DFT results

HSE predicts that ScYGaN3 in P3m1 has a calculated band-gap energy of 1.81 eV.